First-principles data

Task: estimate the RPBE ΔSCF on r2SCAN+rVV10 geometries result for a surface Co atom (bonded to H and 9 Co; level with the adsorbate-free surface's top heavy atom; one of 4 alike) beside reacted H2S (split into S (on Co) and 2 × H (on Co)) on adsorbate-free Co(0001) (adsorbed at a surface density of 1.19 × 10¹⁴ per cm²) (remark: its calibration, in a metal, may not carry over; other products may be lower; about the mean of a spin-split line).
Answer: Fermi-referenced Co 2p3/2 XPS binding energy calibrated to a single measured peak 778.17 eV